{"formula": "oxygen interstitial (O_i) in a-InGaZnO4 quenched at a rate of 270 K/ps", "case": "at a site where it rests at charge 0 as a peroxide ion, with O bonded to In at 2.17 Å, In at 2.23 Å, In at 2.24 Å, and O bonded to Ga at 1.90 Å, In at 2.25 Å", "xc": "r2SCAN", "remark": "a learned potential made the glass; not checked against measurements, and a related check on crystals missed; the RPA puts such levels lower in energy; one site in one model", "transition level below conduction band (0/-2) [eV]": 0.91}